First-principles data

Q: What does r²SCAN+rVV10 give for PdSeO3 [#12] (T/K = 300)?
A: The lattice thermal conductivity (κl) along [100] is 3.3 W m-1 K-1, the phonon thermal conductivity along b is 7.9 W m-1 K-1 and the κL along c is 2.2 W m-1 K-1.

Task: estimate the DFT (r2SCAN) result for CoP2 [#14] (T/K = 300).
Answer: lattice thermal conductivity (κl) along [100] 54 W m-1 K-1, phonon thermal conductivity along b 65 W m-1 K-1 and κL along c 60 W m-1 K-1

Q: What does r²SCAN+U give for Fe2(SeO3)3 [#176] (T/K = 300)?
A: The lattice thermal conductivity (κl) along [100] is 1.7 W m-1 K-1, the phonon thermal conductivity along b is 1.7 W m-1 K-1 and the κL along c is 6.1 W m-1 K-1.

Q: What does DFT (r2SCAN) give for Ca4TiN4 [P-1] (at 600 K)?
A: The lattice thermal conductivity (κl) along [100] is 2.8 W m-1 K-1, the phonon thermal conductivity along b is 2.5 W m-1 K-1 and the κL along c is 2.5 W m-1 K-1.

Task: estimate the DFT (r2SCAN) result for La3ScS6 [#58] (T/K = 300).
Answer: lattice thermal conductivity (κl) along [100] 1.3 W m-1 K-1, phonon thermal conductivity along b 1.4 W m-1 K-1 and κL along c 3.4 W m-1 K-1

Q: What does DFT (r2SCAN) give for Cu2SnS3 [#36] (T/K = 300)?
A: The lattice thermal conductivity (kL) is 7.1 W m-1 K-1, the kL (no isotope scattering) is 7.1 W m-1 K-1, the phonon thermal conductivity κph in grains of size 100 nm is 3.2 W m-1 K-1, the thermal diffusivity α (lattice only) is 3.7 mm²/s, the CV per unit volume is 1.90 MJ/(m³ K) and the specific-heat-weighted anharmonic phonon linewidth in percent of frequency is 2.3.
When Cu2SnS3 (phase not stated) is measured, the thermal conductivity is 2.8 W/(m K) (polycrystal, 298 K).

Q: What does r²SCAN+U give for NiInGaF6 [#149] (T/K = 300)?
A: The lattice thermal conductivity (κl) along [100] is 1.7 W m-1 K-1, the phonon thermal conductivity along b is 1.7 W m-1 K-1 and the κL along c is 0.43 W m-1 K-1.

Q: What does r²SCAN+U give for K2MnU3O11 [#167] (T/K = 300)?
A: The lattice thermal conductivity (kL) is 2.2 W m-1 K-1, the kL (no isotope scattering) is 2.2 W m-1 K-1, the phonon thermal conductivity κph in grains of size 100 nm is 1.8 W m-1 K-1, the thermal diffusivity α (lattice only) is 0.93 mm²/s, the CV per unit volume is 2.33 MJ/(m³ K) and the specific-heat-weighted anharmonic phonon linewidth in percent of frequency is 3.2.

Task: estimate the r²SCAN+rVV10 result for LuOBr [#129] (T/K = 300).
Answer: lattice thermal conductivity (κl) along [100] 7.7 W m-1 K-1, phonon thermal conductivity along b 7.7 W m-1 K-1 and κL along c 0.74 W m-1 K-1

Task: estimate the r²SCAN+rVV10 result for IrTe6Cl3 [#167] (T/K = 300).
Answer: lattice thermal conductivity (κl) along [100] 0.66 W m-1 K-1, phonon thermal conductivity along b 0.66 W m-1 K-1 and κL along c 3.1 W m-1 K-1

Task: estimate the DFT (r2SCAN) result for AgZrSi2O7 [#5] (T/K = 300).
Answer: lattice thermal conductivity (kL) 2.2 W m-1 K-1, kL (no isotope scattering) 2.2 W m-1 K-1, phonon thermal conductivity κph in grains of size 100 nm 1.9 W m-1 K-1, thermal diffusivity α (lattice only) 0.93 mm²/s, CV per unit volume 2.32 MJ/(m³ K) and specific-heat-weighted anharmonic phonon linewidth in percent of frequency 4.4

Q: What does DFT (r2SCAN) give for Ca2MgO3 [#164] (T/K = 600)?
A: The lattice thermal conductivity (κl) along [100] is 4.8 W m-1 K-1, the phonon thermal conductivity along b is 4.8 W m-1 K-1 and the κL along c is 5.7 W m-1 K-1.

Task: estimate the r²SCAN+U result for BiNiB3O7 [#39] (T/K = 600).
Answer: lattice thermal conductivity (kL) 5.6 W m-1 K-1, kL (no isotope scattering) 5.7 W m-1 K-1, phonon thermal conductivity κph in grains of size 100 nm 4.3 W m-1 K-1, thermal diffusivity α (lattice only) 1.5 mm²/s, CV per unit volume 3.78 MJ/(m³ K) and specific-heat-weighted anharmonic phonon linewidth in percent of frequency 2.3

Q: What does DFT (r2SCAN) give for Sm4Ge3S12 [R3c] (at 300 K)?
A: The lattice thermal conductivity (κl) along [100] is 0.41 W m-1 K-1, the phonon thermal conductivity along b is 0.41 W m-1 K-1 and the κL along c is 0.78 W m-1 K-1.

Q: What does r²SCAN+U give for Sr2FeScO5 [#36] (T/K = 600)?
A: The lattice thermal conductivity (κl) along [100] is 3.3 W m-1 K-1, the phonon thermal conductivity along b is 1.9 W m-1 K-1 and the κL along c is 1.8 W m-1 K-1.

Q: What does DFT (r2SCAN) give for CaAl2O4 [#11] (T/K = 600)?
A: The lattice thermal conductivity (κl) along [100] is 11 W m-1 K-1, the phonon thermal conductivity along b is 7.8 W m-1 K-1 and the κL along c is 5.8 W m-1 K-1.